Simulation summary

- Hf₂NbCN₂ in No. 25: GGA-PBE electronic DOS in a window of about ±0.4 eV centered on the Fermi energy 0.295 states/eV per atom
- eta2-AlCu, tin-for-aluminum substitution (Sn_{Al}) (next to 6 Al and 6 Cu), 20% Sn: GGA-PBEsol electronic DOS in a window of about ±0.4 eV centered on the Fermi energy 0.249 states/eV per atom
- delta′-NbN in P63/mmc: GGA-PBE electronic DOS in a window of about ±0.4 eV centered on the Fermi energy 0.208 states/eV per atom
- Hf₃TaTi₄Si₈ in No. 6: GGA-PBE electronic DOS in a window of about ±0.4 eV centered on the Fermi energy 0.388 states/eV per atom
- Fe2Co in R32, neutral Fe-on-Co antisite, 24-atom cell: RPBE electronic DOS in a window of about ±0.4 eV centered on the Fermi energy 1.493 states/eV per atom
- Si₂CGe in No. 156, neutral vacant germanium site (Va_{Ge}) (site 2 of 3), 36-atom cell: GGA-PBEsol electronic DOS in a window of about ±0.4 eV centered on the Fermi energy 0.213 states/eV per atom
- TiNbCoRu in No. 74: GGA-PBE electronic DOS in a window of about ±0.4 eV centered on the Fermi energy 0.819 states/eV per atom, spin polarisation near the Fermi level 18.87 %, maximum local spin moment 1.329 μB
- Re₃MoO₁₂ in No. 123, fluorine-for-oxygen substitution (F_{O}) (site 4 of 4), 1 in 24: GGA-PBEsol electronic DOS in a window of about ±0.4 eV centered on the Fermi energy 0.226 states/eV per atom
- rhodium silicide (RhSi) in No. 14, (010) face, 4.6 Å film: GGA-PBE electronic DOS in a window of about ±0.4 eV centered on the Fermi energy 0.396 states/eV per atom
- In2Ga4P3Sb3 in Pmm2, neutral In-on-Ga antisite (next to 4 P), 24-atom cell: r²SCAN electronic DOS in a window of about ±0.4 eV centered on the Fermi energy 0.024 states/eV per atom
- Hf₂TaS₅Se in No. 156, neutral vacant sulfur site (Va_{S}) (site 5 of 5), 36-atom cell: GGA-PBE electronic DOS in a window of about ±0.4 eV centered on the Fermi energy 0.227 states/eV per atom
- LiIn₂ in No. 164, gallium-for-lithium substitution (Ga_{Li}), 25% Ga: revPBE (remark: doubtful: the k-mesh, or the interpolation on it, may be too coarse) electronic DOS in a window of about ±0.4 eV centered on the Fermi energy 0.442 states/eV per atom
- TiTaSi4 in C2, Mo substituting for Ti, 1 in 5: r²SCAN electronic DOS in a window of about ±0.4 eV centered on the Fermi energy 0.381 states/eV per atom
- TiPtS4 in P-3m1, neutral Pt vacancy, 24-atom cell: PBE+D3(BJ) electronic DOS in a window of about ±0.4 eV centered on the Fermi energy 0.391 states/eV per atom
- nickel chromite (NiCr₂O₄) in No. 227: r²SCAN (remark: doubtful: the cell's symmetry or starting geometry may have kept it from a lower structure) electronic DOS in a window of about ±0.4 eV centered on the Fermi energy 0.479 states/eV per atom, spin polarisation near the Fermi level 100 %
- NbTaV2Se8 in P-1: optB88-vdW electronic DOS in a window of about ±0.4 eV centered on the Fermi energy 0.580 states/eV per atom, spin polarisation near the Fermi level 51.27 %, maximum local spin moment 1.694 μB
- palladium diarsenide (PdAs₂) in No. 205, copper-for-palladium substitution (Cu_{Pd}), 1 in 8: r²SCAN electronic DOS in a window of about ±0.4 eV centered on the Fermi energy 0.267 states/eV per atom
- ThCr2Si2-type BaPd2As2 in I4/mmm: r2SCAN+SOC electronic DOS in a window of about ±0.4 eV centered on the Fermi energy 0.473 states/eV per atom
- hexagonal Mn₃Sn in No. 194, aluminum-for-tin substitution (Al_{Sn}), 1 in 6: LDA electronic DOS in a window of about ±0.4 eV centered on the Fermi energy 0.963 states/eV per atom, spin polarisation near the Fermi level -41.29 %, M_tot per cell 61.12 μB, maximum local spin moment 3.577 μB
- AlBSb₂ in No. 160: r²SCAN electronic DOS in a window of about ±0.4 eV centered on the Fermi energy 0.045 states/eV per atom
- L12 MnNi3 in Pm-3m, neutral Ni vacancy, 32-atom cell: GGA-PBE electronic DOS in a window of about ±0.4 eV centered on the Fermi energy 1.074 states/eV per atom, spin polarisation near the Fermi level -4.98 %, M_tot per cell 39.54 μB, maximum local spin moment 3.292 μB
- Co₄AlSiO₈ in No. 216: GGA-PBEsol electronic DOS in a window of about ±0.4 eV centered on the Fermi energy 0.635 states/eV per atom, spin polarisation near the Fermi level -79.26 %, maximum local spin moment 2.687 μB, mixing energy relative to Co₂AlO₄ and Co₂SiO₄ in the Fd3̄m structure -2.696 meV per atom
- HfTiSi4 in F222: PW91 electronic DOS in a window of about ±0.4 eV centered on the Fermi energy 0.345 states/eV per atom
- NaCl-type hafnium carbide: LDA (remark: doubtful) electronic DOS in a window of about ±0.4 eV centered on the Fermi energy 0.142 states/eV per atom
- TaW₃Si₈ in No. 123: r2SCAN+SOC electronic DOS in a window of about ±0.4 eV centered on the Fermi energy 0.208 states/eV per atom
- TaSiC₂ in No. 186, arsenic-for-carbon substitution (As_{C}) (next to 3 Si and 1 Ta), 1 in 16: GGA-PBE electronic DOS in a window of about ±0.4 eV centered on the Fermi energy 0.344 states/eV per atom
- Na₄MgAu in No. 97, cadmium-for-magnesium substitution (Cd_{Mg}), 1 in 4: GGA-PBEsol electronic DOS in a window of about ±0.4 eV centered on the Fermi energy 0.381 states/eV per atom
- 3R-calcium disilicide: AM05 electronic DOS in a window of about ±0.4 eV centered on the Fermi energy 0.297 states/eV per atom
- WRuSi in No. 157, germanium-for-silicon substitution (Ge_{Si}) (3-fold site), 1 in 9: r2SCAN+SOC (remark: doubtful: the average over energy may be far from the value at the Fermi level itself, and can even change the other way) electronic DOS in a window of about ±0.4 eV centered on the Fermi energy 0.789 states/eV per atom
- Mn in Fm-3m, Ni substituting for Mn, 1 in 27: WC (remark: doubtful) electronic DOS in a window of about ±0.4 eV centered on the Fermi energy 1.419 states/eV per atom
- W₃MoSi₈ in No. 10, neutral carbon interstitial (Cᵢ), 24-atom cell: AM05 electronic DOS in a window of about ±0.4 eV centered on the Fermi energy 0.162 states/eV per atom
- MnP-type NiSi in Pnma: GGA-PBE electronic DOS in a window of about ±0.4 eV centered on the Fermi energy 0.294 states/eV per atom